| Formula | System | Method | Remark | Mixing energy relative to isostructural BiSbS3 and BiGaS3 sheets [meV per atom] |
|---|---|---|---|---|
| Bi2GaSbS6 | atomically thin sheet | r²SCAN | doubtful: it includes the strain energy of another functional's geometry | 24.48 |